| formula | symmetry | system | functional | remark | result |
|---|---|---|---|---|---|
| aluminum nitride (AlN) | - | B_{Al}-Sc_{Al}, charge +1, spin 1/2, about Cs symmetry, nucleus: Al with 4 N at 1.87 to 1.93 Å, 1.93 Å from the atom with the most spin | r²SCAN on HSE06 geometries | the isotropic part lacks core polarization | isotropic ²⁷Al hyperfine coupling a -24.2 MHz; axial ²⁷Al hyperfine coupling b (A∥ = a + 2b) 0.97 MHz |
| amorphous InGaZnO4 (cooled at 3 K/ps) | - | Zn atom (bonded to 4 O; 3.55 Å from the defect) at an O vacancy (charge 0; the missing O was bonded to 2 In and 1 Ga; nearest metals In at 1.4 Å, In at 2.3 Å, Ga at 2.4 Å, In at 3.1 Å and Zn at 3.2 Å) | HSE06 on r²SCAN geometries | such values missed their lab check; a learned potential made the glass | quadrupole coupling C_Q of ⁶⁷Zn 18.6 MHz |
| splitting of the silicon model compound Si(SiH3)2(OH)-SiH3 at the Si-Si bond by NH3 in water | - | extra explicit waters: 3, etchant: 1 M, mechanism: associative | ωB97M-V/SMD//B3LYP-D4 | this method missed its lab check; the change with temperature is unreliable; rough, as its top isn't a saddle | Gibbs energy barrier at 80 °C (largest rise from the reactants or any minimum reached first) 128.4 kJ/mol; log10 of the Eyring rate per bond in s⁻¹ (80 °C, 1 mol/L of etchant) -6.1 |
| monoclinic HfO$_2$ | P2$_1$/c | Tc replacing Hf, charge +2, spin 1/2, about C1 symmetry, nucleus: O with 1 Tc at 1.82 Å and 2 Hf at 2.24 to 2.25 Å, 1.82 Å from the atom with the most spin | r²SCAN on HSE06 geometries | - | quadrupole coupling eQVzz/h of ¹⁷O 4.89 MHz; net spin on the atom (in its Voronoi cell) 0.033 electrons |
| Sb adatom on single-layer 1T-PtS2 | - | - | r²SCAN+rVV10 | this method missed its lab check on barriers; a lower route may have been missed; assumes that the spin changes freely along the path; functionals disagree on its spin | hopping diffusion barrier in the easiest direction 0.131 eV |
| fluorinated wurtzite ZnO(10-10), with 11.9 F per nm² | - | surface O atom (bonded to Zn, and to W of the adsorbate; 0.2 Å above the adsorbate-free surface's top heavy atom) beside reacted WF6 (split into F5W (on O and Zn) and F (on Zn)), coverage 0.75 per nm² | r²SCAN ΔSCF on r²SCAN+rVV10 geometries | its lab check passed, but had no case like this; the surface is metastable, as it has a lower form; other products may be lower | initial-state part of the O 1s shift (relative to the substrate's own line) 1.02 eV |
| α-quartz GeO2 | P3121 | Hf on Ge's site, charge +1, spin 1/2, about C1 symmetry, nucleus: Ge with 4 O at 1.73 to 1.76 Å, 3.59 Å from the atom with the most spin | DD-PBE0 on HSE06 geometries | - | quadrupole coupling eQVzz/h of ⁷³Ge -18.7 MHz; net spin on the atom (in its Voronoi cell) -0.001 electrons |
| γ-InSe (R3m) doped with Br on 2% of the Se sites (3.4×10²⁰ cm⁻³) | - | bulk layered structure, periodic neutral dopants, site beside 3 In in the upper half of the layer (along z), host r2SCAN+rVV10 lattice, Wyckoff site symmetry 3m, SOC off | TASK on r²SCAN+rVV10 geometries | not checked against measurements; another form is close in energy, and other methods may prefer it | shift of the valence band edge on doping (aligned at the host's cores) -0.034 eV; spectral weight kept by the valence band edge 98 %; share of the valence band edge on Br 0.4 %; shift of the conduction band edge on doping (aligned at the host's cores) -0.056 eV; spectral weight kept by the conduction band edge 98 %; share of the conduction band edge on Br 1.0 % |
| interstitial Co in amorphous BN with sp²-hybridized bonding | - | electron chemical potential at midgap | HSE06 on r²SCAN geometries | not checked against measurements; the glass is a bond-switching model; no lower charge was tried; the guest binds to a flaw of the glass in some cells | most stable charge state -1 e |
| hydroxylated bixbyite In2O3(111) substrate with 3.4 × 10¹⁴ bridging OH groups/cm² | - | C atom (in C9H17N2Zr; bonded to 3 H and N; 0.9 Å above the adsorbate-free surface's top heavy atom) of the adsorbed product of the step O-H* + ZrCp(NMe2)3 → O-Zr(C5H5)(NMe2)2* + HNMe2, surface coverage 0.56 nm⁻² | r²SCAN on r²SCAN+rVV10 geometries | the product may have lower forms | Bader charge of C (ground state) 0.28 e; Bader charge of C (with the core hole, counting its charge) -0.81 e; adsorbate's gain of Bader electrons with the core hole (which overstates the charge transfer) 0.18 |
| 2H-MoSe2 | P63/mmc | Fe on Mo's site | r²SCAN+rVV10 with HSE06 band edges | a further charge may be stable; a charge may not be stable; this method missed its lab check | lowest stable charge -2 e |
| amorphous In-Ga-Zn-O (In:Ga:Zn = 1:4:1) | - | Ga atom (bonded to 4 O; 2.99 Å from the defect) at an O vacancy holding one H (charge +1; as H on metal; the missing O was bonded to 2 Ga and 1 Zn; nearest metals Zn at 1.6 Å, Ga at 1.7 Å, Ga at 3.1 Å, Ga at 3.1 Å and Ga at 3.3 Å) | r2SCAN | not checked against measurements; a learned potential made the glass; without the cell's charged background, about 0.2 eV higher per unit of positive charge; with the core hole its sign may differ | initial-state Ga 1s binding-energy shift (relative to its element's mean in the defect-free film) 0.24 eV; initial-state Ga 1s binding-energy shift (relative to the same atom without the defect) -0.20 eV |
| outward migration of nitrogen at the Si/Ti-terminated (0001) surface of Ti5Si3 | - | nitrogen overlayer of 10.4 atoms/nm² (5 per cell), most loosely bound atom migrating from its most stable interstitial site in the top 2.15 Å to its most stable adsorption site, others left adsorbed | r²SCAN+rVV10 on rescaled rev-vdW-DF2 geometries | not checked against measurements; the slab may have a lower magnetic state; metastable, as a structure with one of the layer's atoms under the surface lies lower; the highest saddle may be that of a move along the surface | overall barrier (without zero-point energy) 3.39 eV |
| 6-layer MoS2 in AbA BcB CaC BcB CaC AbA stacking | - | site letters run upward through the stack, cations lowercase and anions uppercase | r²SCAN+rVV10 | - | lattice constant (fixed at the lone layer's) 3.171 Å; electrostatic potential step (vacuum above minus below) -166.8 mV; out-of-plane 2D polarization (positive upward) -1.477 pC/m |
| the reaction RhCl(PF3)2* → Rh(PF3)2* + Cl* on Rh(211) precovered with 7.9 O per nm² | - | 1.78 nm² cell | harmonic transition-state theory on r²SCAN+rVV10//rev-vdW-DF2 | the same calculation in rev-vdW-DF2 missed its lab check on clean surfaces' barriers; the surface itself rearranges; the layer rearranges into a higher form than its reference, and a lower one may exist; it may split as it lands; the barrier may be far too high, as the path may not begin at the reactant's lowest pose; the saddle has no imaginary mode on a rigid slab; the slab's lower magnetic state isn't used; may be too fast, as any rise to the separated fragments isn't counted | log10 of the forward rate constant in s⁻¹ (200 °C) 6.9; log10 of the forward rate constant in s⁻¹ (300 °C) 7.9; log10 of the forward rate constant in s⁻¹ (400 °C) 8.7 |
| sapphire (aluminum oxide) | - | Ca_{Al}-Zr_{Al}, charge +2, spin 1, about C1 symmetry, nucleus: Ca with 6 O at 2.06 to 2.37 Å, part of the defect, 4.08 Å from the atom with the most spin | HSE06 | - | quadrupole coupling eQVzz/h of ⁴³Ca 4.61 MHz; field-gradient asymmetry η 0.83; net spin on the atom (in its Voronoi cell) 0.030 electrons; net s spin on the atom (in its PAW sphere) 0.008 electrons; net p spin on the atom (in its PAW sphere) 0.010 electrons; net d spin on the atom (in its PAW sphere) 0.018 electrons |